Computed values

r²SCAN+rVV10 predicts that LaZnBi2 (I4/mmm) has a calculated band gap E_g of 0.00 eV.